* rhodium acetylacetonate complex Rh(acac)2 adsorbed on Rh(100), acac: acetylacetonate: optB88-vdW//rev-vdW-DF2 (remark: the same calculation in rev-vdW-DF2 missed its lab check) formation energy (against Rh(s), CH4(g), H2O(g) and H2(g)) 7.99 eV